{"compound": "rhombohedral TiAl₃ intermetallic", "space_group": "R3̄m, #166", "system": "V_Al⁰ defect (next to 9 Al and 3 Ti), 36 atoms per supercell", "method": "r2SCAN meta-GGA", "mean radial displacement of the defect's first coordination shell (positive outward) [Å]": -0.005, "largest displacement magnitude among host-lattice atoms [Å]": 0.080}
{"compound": "tetragonal CaPd₂Ag₄ intermetallic", "space_group": "I4/mmm, #139", "system": "Ag_Pd⁰ defect, 28 atoms per supercell", "method": "r2SCAN meta-GGA", "mean radial displacement of the defect's first coordination shell (positive outward) [Å]": 0.019, "largest displacement magnitude among host-lattice atoms [Å]": 0.024}
{"compound": "monoclinic ordered PtS₀.₄Se₁.₂Te₀.₄", "space_group": "Cm, #8", "system": "V_Te⁰ defect (site 1 of 2), 30 atoms per supercell", "method": "r2SCAN+D3(BJ)", "mean radial displacement of the defect's first coordination shell (positive outward) [Å]": -0.014, "largest displacement magnitude among host-lattice atoms [Å]": 0.123}
{"compound": "tetragonal yttrium gallium aluminum nitride (YGa₆AlN₈)", "space_group": "P4̄2m, #111", "system": "V_N⁰ defect (next to 3 Ga and 1 Y), 32 atoms per supercell", "method": "r2SCAN meta-GGA", "mean radial displacement of the defect's first coordination shell (positive outward) [Å]": -0.055, "largest displacement magnitude among host-lattice atoms [Å]": 0.245}
{"compound": "orthorhombic niobium molybdenum tin sulfide (NbMoSn₂S₈)", "space_group": "Pmm2, #25", "system": "Nb_Sn⁰ defect (site 2 of 2), 24 atoms per supercell", "method": "r2SCAN+rVV10", "mean radial displacement of the defect's first coordination shell (positive outward) [Å]": -0.114, "largest displacement magnitude among host-lattice atoms [Å]": 0.174}
{"compound": "tetragonal La₂Pt₂Au intermetallic", "space_group": "P4/mbm, #127", "system": "Au_La⁰ defect, 30 atoms per supercell", "method": "r2SCAN meta-GGA", "mean radial displacement of the defect's first coordination shell (positive outward) [Å]": -0.145, "largest displacement magnitude among host-lattice atoms [Å]": 0.206}
{"compound": "orthorhombic TiTaW₂Co₁₂ intermetallic", "space_group": "Amm2, #38", "system": "V_W⁰ defect (site 1 of 2), 32 atoms per supercell", "method": "r2SCAN meta-GGA", "mean radial displacement of the defect's first coordination shell (positive outward) [Å]": -0.086, "largest displacement magnitude among host-lattice atoms [Å]": 0.098}
{"compound": "rhombohedral ordered In₀.₅Ga₀.₅S₀.₂₅Te₀.₇₅", "space_group": "R3m, #160", "system": "Te_In⁰ defect (next to 3 S and 3 Te), 32 atoms per supercell", "method": "r2SCAN meta-GGA", "mean radial displacement of the defect's first coordination shell (positive outward) [Å]": 0.189, "largest displacement magnitude among host-lattice atoms [Å]": 0.368}
{"compound": "tetragonal Sc₂HfPd₉ intermetallic", "space_group": "P4/mmm, #123", "system": "V_Pd⁰ defect (site 1 of 4), 24 atoms per supercell", "method": "r2SCAN meta-GGA", "mean radial displacement of the defect's first coordination shell (positive outward) [Å]": -0.038, "largest displacement magnitude among host-lattice atoms [Å]": 0.060}
{"compound": "cubic TiFe₂Ir intermetallic", "space_group": "F4̄3m, #216", "system": "Ir_Fe⁰ defect (next to 4 Fe and 4 Ir), 32 atoms per supercell", "method": "GGA-PBEsol", "mean radial displacement of the defect's first coordination shell (positive outward) [Å]": 0.065, "largest displacement magnitude among host-lattice atoms [Å]": 0.090}
{"compound": "monoclinic ordered Zr₀.₅Ti₀.₅GeO₄", "space_group": "Cm, #8", "system": "V_Ge⁰ defect (5-fold site), 36 atoms per supercell", "method": "GGA-PBEsol", "mean radial displacement of the defect's first coordination shell (positive outward) [Å]": 0.253, "largest displacement magnitude among host-lattice atoms [Å]": 0.424}
{"compound": "hexagonal titanium niobium nitride (TiNb₂N₃)", "space_group": "P6̄m2, #187", "system": "V_Nb⁰ defect (site 3 of 3), 48 atoms per supercell", "method": "r2SCAN meta-GGA", "mean radial displacement of the defect's first coordination shell (positive outward) [Å]": 0.056, "largest displacement magnitude among host-lattice atoms [Å]": 0.100}
{"compound": "SrAuZn2Sn", "space_group": "I4mm", "system": "neutral Sr vacancy, 25-atom cell", "method": "r2SCAN meta-GGA", "mean radial displacement of the defect's first coordination shell (positive outward) [Å]": -0.011, "largest displacement magnitude among host-lattice atoms [Å]": 0.269}
{"compound": "In2Ga3AlN6", "space_group": "R3", "system": "neutral Ga-on-In antisite (site 1 of 2), 24-atom cell", "method": "HSE06 hybrid DFT", "mean radial displacement of the defect's first coordination shell (positive outward) [Å]": -0.149, "largest displacement magnitude among host-lattice atoms [Å]": 0.173}
{"compound": "MgRhPdGa", "space_group": "F-43m", "system": "neutral Pd vacancy, 32-atom cell", "method": "r2SCAN meta-GGA", "mean radial displacement of the defect's first coordination shell (positive outward) [Å]": -0.114, "largest displacement magnitude among host-lattice atoms [Å]": 0.188}
{"compound": "tetragonal Y₃Cu₂Al intermetallic", "space_group": "P4/mmm, #123", "system": "V_Al⁰ defect, 24 atoms per supercell", "method": "r2SCAN meta-GGA", "mean radial displacement of the defect's first coordination shell (positive outward) [Å]": -0.020, "largest displacement magnitude among host-lattice atoms [Å]": 0.047}